Simulation summary

According to Stillinger-Weber (force field), Zn2Hg2SeTe3 [P3m1] (-2.4% (10-10) biaxial strain, out-of-plane dimension fixed) has a min. optical phonon freq. at Γ (imag. as negative) of 33.09 cm^-1.